Calculated properties

* Sn2Mg2Se3Te (Cm), under biaxial strain of -3% in the (100) plane: r²SCAN energy difference ΔE with respect to the unstrained lattice 10.30 meV per atom, ⟨σ_∥⟩ (tension positive) -2.025 GPa